DFT results

| Formula | Symmetry | Functional | Remark | Ta2ZnAl–Ta2GaAl mixing energy (Amm2 endmembers as reference) [meV atom⁻¹] |
|---|---|---|---|---|
| Ta6Zn2GaAl3 | C2 | LDA | doubtful: it includes the strain energy of another functional's geometry | -14.09 |